Q: What does DFT-PBEsol give for Pd₃Co₂ (#65)?
A: The ρ_calc is 11.03 g/cm3, the average nearest-neighbour interatomic distance is 2.474 angstrom, the cell length a is 3.983 angstrom, the cell parameter along the b axis is 12.43 angstrom, the lattice parameter c is 2.659 angstrom and the mean first-shell distance at the Pd site is 2.708 angstrom.